{"formula": "HfTi₃O₈", "sg": "P2/c", "case": "P2/c chemical order, 25% hetero-pairs", "xc": "HSE03", "remark": "doubtful: it includes the strain energy of another functional's geometry", "total energy with respect to the C222-ordered phase [meV/atom]": -1.466}
{"formula": "GaAl₂P₃", "sg": "I4̄m2", "xc": "r2SCAN+D3(BJ)", "remark": "doubtful: it includes the strain energy of another functional's geometry", "total energy with respect to the C222-ordered phase [meV/atom]": -0.536}
{"formula": "Sr₂PdAu₃Ge₄", "sg": "Ibam", "case": "Ibam chemical order, 25% hetero-pairs", "xc": "optB88-vdW", "remark": "doubtful: it includes the strain energy of another functional's geometry", "total energy with respect to the C222-ordered phase [meV/atom]": -2.202}
{"formula": "Ga₂AlP₃", "sg": "I4̄m2", "xc": "optB88-vdW", "remark": "doubtful: it includes the strain energy of another functional's geometry", "total energy with respect to the C222-ordered phase [meV/atom]": -0.391}
{"formula": "ZrGe₃O₈", "sg": "P2/c", "case": "P2/c chemical order, 50% hetero-pairs", "xc": "PBEsol", "total energy with respect to the C222-ordered phase [meV/atom]": 3.822}
{"formula": "SnSi₂Ge₃", "sg": "I4̄m2", "xc": "GFN1-xTB (tight binding)", "total energy with respect to the C222-ordered phase [meV/atom]": 13.55}